Computed values

| Formula | Symmetry | System | Theory | Remark | Result |
|---|---|---|---|---|---|
| Heusler-type Mn3Si | - | lithium at the silicon position (Li(Si)), 1 in 8 | mBEEF | doubtful: the cells may be in different spin or electronic states, so their differences needn't come from the stated change | density of states N(E) averaged over approximately E_F ± 0.4 eV 0.625 states/eV per atom; near-E_F spin polarization 27.90 %; net spin magnetization integrated over the cell 54.38 Bohr magnetons; largest local magnetic moment (spin contribution) 3.308 Bohr magnetons |
| MgHfRhGa | F-43m | neutral vacancy on the hafnium sublattice (V(Hf)), 32-atom cell | r2SCAN+SOC | - | density of states N(E) averaged over approximately E_F ± 0.4 eV 0.483 states/eV per atom |
| face-centered cubic Au | - | substitutional arsenic atom (As(Au)), 1 in 27 | r2SCAN+SOC | - | density of states N(E) averaged over approximately E_F ± 0.4 eV 0.273 states/eV per atom |
| WC-type NbN | - | scandium at the niobium position (Sc(Nb)), 1 in 18 | DFT-r2SCAN | - | density of states N(E) averaged over approximately E_F ± 0.4 eV 0.273 states/eV per atom |
| Pt2CuGa | P4/mmm | gold at the platinum position (Au(Pt)), 6.25% Au | DFT-PBEsol | - | density of states N(E) averaged over approximately E_F ± 0.4 eV 0.212 states/eV per atom |
| A15 V3Sb | - | indium at the antimony position (In(Sb)), 1 in 8 | DFT-PBEsol | - | density of states N(E) averaged over approximately E_F ± 0.4 eV 1.005 states/eV per atom |
| Pd5CuSn2 | Pbam | neutral Sn vacancy, 32-atom cell | DFT-PBEsol | - | density of states N(E) averaged over approximately E_F ± 0.4 eV 0.287 states/eV per atom |
| RuNi6Zn | P4/mmm | neutral interstitial hydrogen (H(i)), 32-atom cell | optB86b-vdW | - | density of states N(E) averaged over approximately E_F ± 0.4 eV 1.335 states/eV per atom |
| Hf3Fe2In3 | P31m | germanium at the indium position (Ge(In)), 1 in 9 | DFT-r2SCAN | - | density of states N(E) averaged over approximately E_F ± 0.4 eV 0.675 states/eV per atom |
| Ta2VPd9 | P4/mmm | - | DFT (LDA) | not the ground state | density of states N(E) averaged over approximately E_F ± 0.4 eV 0.921 states/eV per atom; near-E_F spin polarization 45.62 %; largest local magnetic moment (spin contribution) 2.057 Bohr magnetons |
| MgZnAl | P31m | neutral vacancy on the zinc sublattice (V(Zn)) (next to 6 Al and 3 Mg), 27-atom cell | LAK | - | density of states N(E) averaged over approximately E_F ± 0.4 eV 0.335 states/eV per atom |
| BaCuAg2In | I4mm | - | SCAN+rVV10 | - | density of states N(E) averaged over approximately E_F ± 0.4 eV 0.471 states/eV per atom |
| NpOS | P4/nmm | arsenic at the sulfur position (As(S)), 1 in 8 | PBEsol+U | doubtful | density of states N(E) averaged over approximately E_F ± 0.4 eV 0.458 states/eV per atom; near-E_F spin polarization 35.11 % |
| MgPtPdAu | Pmmm | neutral vacancy on the gold sublattice (V(Au)), 32-atom cell | DFT-r2SCAN | - | density of states N(E) averaged over approximately E_F ± 0.4 eV 0.523 states/eV per atom |
| Mg2Sc2Ag3Zn | P-4m2 | - | SG4 | - | density of states N(E) averaged over approximately E_F ± 0.4 eV 0.585 states/eV per atom |
| Ti4AuN3 | P63/mmc | - | MS-PBEl | - | density of states N(E) averaged over approximately E_F ± 0.4 eV 0.440 states/eV per atom |